Calculated properties

formula	space group	case	method	result	observed
stibnite-type Bi<sub>2</sub>S<sub>3</sub>	-	-	PBEsol+D3(BJ)	computed electronic band gap 1.3 eV	band gap 1.25 eV (orthorhombic)
K<sub>2</sub>LaNb<sub>5</sub>O<sub>15</sub>	P4/mbm	-2.4% biaxial strain parallel to (001)	BEEF-vdW	m<sub>e</sub>* 0.71 m0	-
Sc2RuAlO6	R-3	-	PBEsol	heat of formation -2.7 eV/atom	-
NbAu<sub>6</sub>Ni	P4/mmm	-	PBEsol	heat of formation 0.1 eV/atom	-
CaY<sub>2</sub>O<sub>4</sub>	Fd-3m	-	MACE-MPA-0+D3(BJ) (machine-learned potential)	polycrystalline longitudinal sound velocity 6.308 km s⁻¹; v<sub>t</sub> (polycrystal) 3.148 km s⁻¹; Θ<sub>D</sub> (elastic) 418.1 K	-
CuNCO	Cm	+3.6% uniaxial strain along [010], other dimensions held	r2SCANh	computed lowest direct bandgap 3.765 eV	-
MnP-type WP	Pnma	-	CHGNet 0.3.0 (machine-learned potential)	bulk modulus B 159 GPa	-
ordered Hf<sub>0.75</sub>Ti<sub>0.25</sub>S<sub>2</sub>	-	2D sheet, both in-plane lattice constants changed by -1.5%	r2SCAN	E<sub>vac</sub> − E<sub>VBM</sub> 6.5 eV	-
In2GaPAs2	I-4m2	-	PBEsol	cell volume per atom 25 Å3/atom	-
CdMnSi	P4/nmm	-	HSEsol	cell volume per atom 18 Å3/atom	-
BiAsSb2S3Te3	Pm	on the lattice of ScBiSb2S3Te3	HSE06+D3(BJ)	reflectivity at 589 nm 54.99 %; n(589 nm) 5.672; extinction coefficient k at 589 nm 2.427; n(193 nm) 1.017; extinction coefficient k at 193 nm 1.701	-
B<sub>4</sub>NP<sub>2</sub>As	Pmm2	-	LDA	harmonic mean of the directional hole effective masses 0.290 m0	-